With r2SCAN+rVV10, we obtain for HfZrVS6 [P3m1, no. 156] a largest spin moment on one atom of 1.333 μB.

Calculations on MnAl2TiO6 [R3] (+1% biaxial strain in the (0001) plane, other dimensions held) with DFT (r2SCAN) (remark: not the ground state) yield a largest spin moment on one atom of 4.245 μB, an energy relative to the unstrained cell of 3.358 meV/atom and a mean in-plane stress, positive in tension of 5.552 GPa.

With r2SCAN+rVV10, we obtain for rokühnite (H4FeO2Cl2) (+3% uniaxial strain along [001]) a largest spin moment on one atom of 3.632 μB.

Calculations on BaCuNiF6 [C2, no. 5] with DFT (r2SCAN) yield a largest spin moment on one atom of 1.762 μB and a median energy of the optical transitions of 12.91 eV.

With hybrid DFT (HSE06), we obtain for RbCrSe2O8 [P-3, no. 147] (spins 120° spiral) a largest spin moment on one atom of 2.836 μB and an energy relative to the parallel start of -0.898 meV per Cr atom.

Calculations on Ca2AlCrF10 [P-1, no. 2] with SCAN0 yield a largest spin moment on one atom of 2.864 μB.

With HSE12s, we obtain for RbAmO2F2 [R-3m, no. 166] (remark: doubtful: the run may have ended in a false, metastable or unconverged electronic or spin state) a largest spin moment on one atom of 3.616 μB.

With r2SCAN+D3(BJ), we obtain for V3ReS6Se2 [Imm2, no. 44] a largest spin moment on one atom of 1.078 μB.

Calculations on Pu2O2Te [P-3m1, no. 164] with DFT (LDA) yield a largest spin moment on one atom of 4.587 μB.

With hybrid DFT (HSE06), we obtain for CaVS3 [Pnma, no. 62] a largest spin moment on one atom of 1.168 μB.

With rVV10, we obtain for CrIBr2 [C2, no. 5] (spins ferromagnetic) a largest spin moment on one atom of 2.910 μB.

Calculations on MnIr3Al2 [P-3m1] (spins up-down-up-down) with DFT (PBEsol) yield a largest spin moment on one atom of 3.474 μB, an energy relative to the parallel start of 51.10 meV per Mn atom and a density of states within about 0.4 eV of the Fermi level of 0.392 states/eV per atom.

With HISS, we obtain for CdCo3O4 [R-3m, no. 166] a largest spin moment on one atom of 2.651 μB.

Calculations on LiMnZrS4 [Imma] with hybrid DFT (HSE06) yield a largest spin moment on one atom of 4.055 μB.

Calculations on ordered Sr0.5Ca0.5Ni2F6 [C2/m, no. 12] with HLE16 yield a largest spin moment on one atom of 1.637 μB.

Calculations on CdRhF6 [P-31c] with hybrid DFT (HSE06) yield a largest spin moment on one atom of 0.799 μB.